Computed values

Compound; Symmetry; Case; Functional; Calculated bandgap [eV]
Bi4Pb2ZnMg; P4/mmm, tetragonal; 1/1 SL; HSE06 hybrid DFT; 0.00
Zn4S2SeTe; P-4m2, tetragonal; -; DFT-LDA; 0.83